Simulation summary

We ran PBEsol on K2CaMgF6 (Fm-3m) and found that its shear modulus (Hill average) is 32.14 GPa, its Young's modulus (Hill average) is 82.17 GPa, its elastic constant C11 is 128.7 GPa, its elastic constant C12 is 28.22 GPa and its elastic constant C44 is 23.64 GPa. We ran MACE-MPA-0 (machine-learned potential) on Ge1 La2 Ni2 P1 (P6̄m2) and found that its shear modulus (Hill average) is 31.70 GPa, its Young's modulus (Hill average) is 84.52 GPa, its elastic constant C11 is 136.0 GPa, its elastic constant C12 is 78.91 GPa, its elastic constant C13 is 51.73 GPa and its elastic constant C33 is 128.4 GPa.